Computed values

crystal; symmetry; method; theoretical widest gap near the Fermi level [eV]; theoretical gap between filled and empty levels [eV]
monoclinic SrH4O2I2; C2/m; HISS; 5.701; 5.701